Calculated properties

compound & symmetry & system & theory & remark & result \\
\hline
Ca4GeN4Rh4Si2Sn & Pm & - & PET-OMAD-S (machine-learned potential) & - & formation energy from the elements -0.9 eV atom⁻¹ \\
Ca2Ge4IrRh & Amm2 & Al incorporated on the Ge sublattice (Al_Ge) (next to 1 Ge, 2 Ir and 1 Rh), substitution level 1/16 & r2SCAN & - & lattice parameter a 6.867 Å; b-axis length 4.130 Å; lattice constant c 10.67 Å; average distance from the impurity site to the 4 nearest atoms 2.566 Å; volume change per atom -0.369 % \\
FeHZr & Pmma & - & r2SCAN & doubtful: the cells may be in different spin or electronic states, so their differences needn't come from the stated change & compression modulus 126 GPa \\
Hf3S2SeTe3 & R3 & - & optB88-vdW & doubtful: it includes the strain energy of another functional's geometry & formation energy from the elements -1.3 eV atom⁻¹ \\
Y2RhSi2 & C2/m & (010) surface, 6.3 Å film & r2SCAN & - & mean nearest-neighbour (NN) spacing 2.596 Å; separation of the film's two opposite outermost atomic planes 4.226 Å; shortest interatomic contact 2.293 Å \\
CGe5Si2 & Pm & - & r2SCAN & - & lattice parameter a 6.541 Å; b-axis length 3.785 Å; lattice constant c 6.578 Å \\
AuGa3Sc4 & Pmm2 & neutral interstitial Sc (Sc_i), cell size N_atoms = 32 & r2SCAN & - & density of states within about 0.4 eV of the Fermi energy 0.715 states/eV per atom \\
Al2Co3Nb & P4/mmm & - & r2SCAN+rVV10 & - & cell volume per atom 12 Å3/atom \\
L12 Pt3Ti & Pm-3m & Ge incorporated on the Pt sublattice (Ge_Pt), substitution level 1/24 & PBEsol & - & density of states within about 0.4 eV of the Fermi energy 0.919 states/eV per atom \\
AlN4Sc3 & P2/m & Si incorporated on the Al sublattice (Si_Al), substitution level 1/4 & r2SCAN & - & lattice parameter a 5.404 Å; b-axis length 3.112 Å; lattice constant c 10.35 Å; average distance from the impurity site to the 6 nearest atoms 2.098 Å; volume change per atom 0.357 % \\
Sn2TiO4 & P42/mbc & As substituting for O (next to 1 Sn and 2 Ti), 1 in 16 & r2SCAN & - & lattice constant c 6.028 Å; average distance from the impurity site to the 3 nearest atoms 2.639 Å; volume change per atom 4.449 % \\
RuTiV2 & F-43m & - & r2SCAN & - & lattice parameter a 6.046 Å \\
CaGa4NiPd2 & R-3m & (10-10) slab, film 6.0 angstroms in thickness & HSE06 & - & E_vac − EF 4.1 eV \\
CsI2 & C2/m & - & HSE06 & - & compression modulus 7 GPa \\
SbY2 & I4/mmm & (100) slab, film 6.6 angstroms in thickness & r2SCAN & - & E_vac − EF 3.1 eV \\
Ta2MoSi2 & P4/mbm & - & HSE06 & doubtful: it includes the strain energy of another functional's geometry & formation energy from the elements -0.6 eV atom⁻¹ \\